DFT results

V_O defect in the interface region of Al2O3 on Ge(001), at 0.6 Å from interface 2 into a-Al2O3 (bottom Ge(001) face / a-Al2O3), site bonded to 1 Al plus 2 Ge by TASK (remark: one site in one model; shallow levels aren't counted) → charge state of lowest formation energy over the whole Ge band gap 0.00 e
regular Ge-Ge bond near the interface of GeO2 on Ge(001) after nitridation of the GeO2, with 2 H atoms added, located in Ge, interface 2 at a distance of 1.1 Å by r²SCAN (remark: one site in one model; shallow levels aren't counted) → charge state of lowest formation energy over the whole Ge band gap 0.00 e